| Formula | Case | Theory | Remark | ⁶⁹Ga nuclear quadrupole coupling eQV_zz/h [MHz] | net spin within the atom's Voronoi cell [electrons] |
|---|---|---|---|---|---|
| gallium mononitride | rhodium atom occupying a gallium lattice site (Rh(Ga)), charge 0, spin 1, about C3v symmetry, nucleus: Ga with 4 N at 1.92 to 1.95 Å, 3.22 Å from the atom with the most spin, mean of 6 alike | r²SCAN on HSE06 geometries | - | -5.75 | 0.010 |
| monoclinic gallium sesquioxide | lead atom occupying a gallium lattice site (Pb(Ga)), charge 0, spin 1/2, on the Ga site with 6 O at a mean 2.00 Å, about Cs symmetry, nucleus: Ga with 6 O at 1.92 to 2.08 Å, 6.13 Å from the atom with the most spin, mean of 2 alike | DD-PBE0 on HSE06 geometries | this charge is never the stable one | 8.72 | 0.001 |